Computed values

r2SCAN predicts that Ti6SnO (No. 176) (element: Sn) has a span of ¹¹⁹Sn chemical isomer shifts among the tin sites of 0.00 mm/s and a ΔEQ(¹¹⁹Sn) of 0.09 mm/s.